{"compound": "ordered CsLi2As0.5Sb0.5", "space_group": "Pmm2", "method": "PBEsol", "CBM effective mass [m0]": 0.22}
{"compound": "Sr2TiGaN", "space_group": "P4/mmm", "method": "SevenNet-l3i5 (machine-learned potential)", "VRH shear modulus G [GPa]": 16.41, "polycrystalline Young's modulus (Hill) [GPa]": 44.78, "single-crystal elastic constant C11 [GPa]": 83.93, "single-crystal elastic constant C12 [GPa]": 11.48, "single-crystal elastic constant C13 [GPa]": 46.91, "single-crystal elastic constant C33 [GPa]": 185.8}
{"compound": "Cd2SeS", "space_group": "P-4m2", "system": "2 + 2 superlattice", "method": "PBEsol+D3", "calculated energy band gap [eV]": 0.91}
{"compound": "Sr6Bi3IBr2", "space_group": "C2/m", "system": "+4.5% biaxial strain in the (001) plane", "method": "PBEsol", "energy difference ΔE with respect to the unstrained lattice [meV atom⁻¹]": 18.16, "avg. in-plane stress (+ = tension) [GPa]": 1.616}
{"compound": "CoPt2Al4", "space_group": "R-3m", "system": "+2.4% biaxial strain in the (0001) plane, other dimensions held", "method": "r2SCAN", "softest optical mode frequency at q = 0 (negative if unstable) [cm⁻¹]": 75.96}
{"compound": "K2NiF4-type Ba2ZrO4", "system": "at 6 GPa", "method": "B3LYP", "calculated energy band gap [eV]": 5.03}
{"compound": "L11 PdAg", "space_group": "R-3m", "method": "BEEF-vdW", "mean density of states in a window of roughly ±0.2 eV centred on E_F [states/eV per atom]": 0.491, "mean Fermi speed [10⁵ m/s]": 6.228, "orientationally averaged unscreened plasma frequency [eV]": 5.960, "ω_p (basal plane) [eV]": 6.082, "ħω_p,c [eV]": 5.708, "directionally averaged resistivity–mean free path product [10⁻¹⁶ Ω m²]": 10.03}
{"compound": "BeMg3Te4", "space_group": "P-43m", "method": "r2SCAN+D3(BJ)-ATM", "average volume per atom [Å3/atom]": 30.3}
{"compound": "Cd2Ag3", "space_group": "Immm", "method": "vdW-DF3-opt1", "mean density of states in a window of roughly ±0.2 eV centred on E_F [states/eV per atom]": 0.275}
{"compound": "PtSbTe", "space_group": "Pmn21", "method": "r2SCAN", "remark": "without LO-TO splitting", "highest-frequency Γ mode without LO–TO splitting [cm⁻¹]": 187}
{"compound": "HfTa3CN3", "space_group": "P3m1", "method": "SevenNet-l3i5 (machine-learned potential)", "average volume per atom [Å3/atom]": 11.2}
{"compound": "Ta3P5", "space_group": "Cmcm", "system": "+3% biaxial strain in the (010) plane, other dimensions held", "method": "r2SCAN", "softest optical mode frequency at q = 0 (negative if unstable) [cm⁻¹]": -58.17}
{"compound": "CsNa2LaCl6", "space_group": "R3", "method": "HSE06", "remark": "doubtful", "direction-averaged hole mass m_h (harmonic mean) [m0]": 2.865}
{"compound": "Rb2HfCl6", "space_group": "P-3m1", "system": "on the lattice of Rb2TiCl6", "method": "evGW0@r2SCAN", "calculated minimum direct band gap [eV]": 7.266}
{"compound": "VTi2SiC4", "space_group": "P3m1", "system": "on the lattice of TaTi2SiC4", "method": "r2SCAN", "mean density of states in a window of roughly ±0.2 eV centred on E_F [states/eV per atom]": 0.335}
{"compound": "alpha-Zn2V2O7", "space_group": "C2/c", "system": "-0.5% uniaxial strain along [001]", "method": "r2SCAN0", "calculated energy band gap [eV]": 5.28}